Simulation summary

Q: What does r2SCAN give for an O atom (bonded to 2 In, 1 Ga and 1 Zn at 1.83 to 2.22 Å) in amorphous In-Ga-Zn-O (In:Ga:Zn = 10:1:1) (melt-quench model no. 2, without defects) (remark: such values missed their lab check; a learned potential made the glass; the sign means little, as η is near 1)?
A: The NQCC C_Q for ¹⁷O is 2.05 MHz and the EFG tensor asymmetry is 0.99.

Q: What does r2SCAN give for an O atom (bonded to 3 Ga; to 1 In and 3 Ga without the defect; 2.77 Å from the defect) at an O vacancy holding one H (charge -1; as H on metal; the missing O was bonded to 1 In and 3 Ga; nearest metals In at 2.0 Å, Ga at 2.1 Å, Ga at 2.2 Å, Ga at 2.4 Å and Ga at 3.2 Å) in amorphous InGaO_x (In/Ga = 1/2) (remark: such values missed their lab check; a learned potential made the glass; metals trap two of the electrons, and in HSE06 such forms are almost never as stable as charge +1)?
A: The NQCC C_Q for ¹⁷O is 3.68 MHz and the EFG tensor asymmetry is 0.67.

Q: What does r2SCAN give for an O atom (bonded to 3 In at 2.09 to 2.25 Å) in amorphous In2O3 (defect-free, quenched sample 1) (remark: such values missed their lab check; a learned potential made the glass)?
A: The NQCC C_Q for ¹⁷O is 4.96 MHz and the EFG tensor asymmetry is 0.83.

Task: estimate the HSE06 on r²SCAN geometries result for an O atom (bonded to 1 In and 2 Ga; 2.32 Å from the defect) at interstitial H (charge +1; as a hydroxyl; nearest metals Ga at 2.4 Å, Zn at 2.5 Å, Zn at 2.7 Å, Zn at 2.8 Å and Ga at 3.0 Å) in InGaZnO4 in the amorphous state (remark: such values missed their lab check; a learned potential made the glass).
Answer: NQCC C_Q for ¹⁷O 5.58 MHz